Q: What does ωB97X-D3(BJ) give for the transition state of the gas-phase silylation Ir(EtCp)(cod) + SiH4 → Ir(SiH3)(cod) + EtCpH (singlet path, step 2 of 2; EtCpH: 1-ethylcyclopentadiene, cod: 1,5-cyclooctadiene)?
A: The magnitude of the imaginary frequency is 747 cm-1, the Ir-H distance (additional bond between the two reactants) is 1.70 Å, the Ir-H Mayer bond order (additional bond between the two reactants) is 0.49 and the total Hirshfeld charge on the first reactant's atoms is 0.15 e.

Q: What does rev-vdW-DF2 give for cyclo[CCH(O)CH2CH2CCHCH2CH] adsorbed on Rh(111) (remark: this method missed its lab check)?
A: The formation energy (against H2O(g), CH4(g) and H2(g)) is 7.22 eV.

Q: What does r2SCAN+rVV10 + SOC give for Sn_Se defect in a free-standing 2H-WSe₂ monolayer (remark: such values missed their lab check)?
A: The transition level above valence band (+1/0) is -0.19 eV, the transition level below conduction band (+1/0) is 1.61 eV, the transition level relative to the vacuum level (+1/0) is -5.28 eV, the transition level above valence band (0/-1) is 0.85 eV, the transition level below conduction band (0/-1) is 0.56 eV and the transition level relative to the vacuum level (0/-1) is -4.24 eV.

Q: What does LDA give for GdScO₃ with the perovskite structure (single-domain P21/m film, (001) orientation, biaxial strain of -3%, a ≤ b in pseudocubic notation, fixed cell at 0 K) (remark: not checked against measurements)?
A: The permittivity between fields of ±1 MV/cm (normal to the film) is 30.3, the polarization induced by 1 MV/cm (normal to the film) is 2.59 μC/cm² and the energy density stored at 1 MV/cm (normal to the film) is 1.30 J/cm³.

Q: What does r2SCAN+rVV10 give for the 8-formula-unit SrTiO₃ perovskite supercell with 1 Sc substituted for Ti and 1 F for O (lowest in energy of the arrangements tried, relaxed to σ_ij = 0, Cm space group) (remark: not checked against measurements)?
A: The calculated band gap is 2.34 eV.

Task: estimate the DD-RSH-CAM result for the point defect In_Y in rhombohedral YOF [No. 166] (remark: the host's gap may be too wide).
Answer: transition level above valence band (0/-2) 6.22 eV and transition level below conduction band (0/-2) 2.30 eV

Task: estimate the harmonic transition-state theory on rev-vdW-DF2 result for the MoCl₄* + SiH₃* → MoCl₃* + SiH₃Cl* step on the (112) surface of tetragonal MoSi₂ with Si termination (remark: this method missed its lab check on barriers; further bonds break past the saddle).
Answer: log10 of the forward rate constant in s⁻¹ (200 °C, per site at unit coverages) 3.9, log10 of the forward rate constant in s⁻¹ (300 °C, per site at unit coverages) 5.1, log10 of the forward rate constant in s⁻¹ (400 °C, per site at unit coverages) 6.0 and log10 of the backward rate constant in s⁻¹ (300 °C, per site at unit coverages) -3.1

Q: What does r²SCAN give for wz-AlN with a cation-site Gd concentration of 33.3% ((0001)-oriented film at +2% biaxial strain, single Al₃₂Gd₁₆N₄₈ special quasirandom structure, lowest unconstrained polarization-switching path found for 48 formula units) (remark: not checked against measurements)?
A: The switching barrier is 26.2 meV per formula unit.

Q: What does HSE06 on r2SCAN+rVV10 geometries give for Ge_Al at the 180° domain wall parallel to (101̄0) in hexagonal wurtzite AlN (inversion domain boundary of zigzag IDB* type, charge state +1, wall area per defect 185 Å², wall advancing as a flat plane) (remark: not checked against measurements)?
A: The barrier for the same area of wall without the defect is 5.947 eV.

Q: What does PBEsol on r2SCAN+rVV10 geometries give for a shorted capacitor of wurtzite Ga0.67Sc0.33N (0001) between Ta-ended TaN(111) electrodes (8 cation planes thick, ordered alloy with zigzag chains of the rarer cation, rock-salt TaN strained to fit the film, single domain) (remark: not checked against measurements; the electrode is strained by up to 6.5%; an interface reacted)?
A: The out-of-plane electric field in the film (negative if it opposes the polarization) is -3.8 MV/cm.

Task: estimate the CCSD(T) with measured sublimation enthalpies result for the reaction Mo(N(CH3)2)4(g) + 3 (CH3)3CNH2(g) → Mo(s) + 3 CH3C(CH2)CH3(g) + HN(CH3)2(g) + 6 HCN(g) + 10 H2(g).
Answer: reaction enthalpy at 298 K 9.94 eV

Q: What does RPBE//rev-vdW-DF2 give for the reaction CH3NC(CH3)NCH* → CH3NC(CH3)NC* + H* on Ni(111)?
A: The activation barrier from the adsorbed reactant is 0.31 eV.